Computed values

bare Cu(110) versus amorphous SiO2 with 4.1 OH per nm², initial uptake of RuO4 with no inhibitor, precursor at 10 Pa by transition-state theory on r²SCAN+rVV10 (no better than guessing on published processes) (remark: this method missed its lab check on sticking probabilities; first steps on ideal surfaces, not a film's selectivity; one patch of a glass that a learned potential made; the limits are for a further step that takes 1 s or no time; the slab has a lower form; this approach missed its lab check on selectivity; uptake on Cu(110) may be too high) -> lower limit of the common logarithm of the Cu(110)-to-SiO2 uptake-rate ratio at 150 °C 11.3, lower limit of the common logarithm of the Cu(110)-to-SiO2 uptake-rate ratio at 250 °C 10.0, lower limit of the common logarithm of the Cu(110)-to-SiO2 uptake-rate ratio at 350 °C 9.1, upper bound on log10 of the uptake-rate ratio, Cu(110) to SiO2, at 150 °C 23.4, upper bound on log10 of the uptake-rate ratio, Cu(110) to SiO2, at 250 °C 22.0, upper bound on log10 of the uptake-rate ratio, Cu(110) to SiO2, at 350 °C 21.1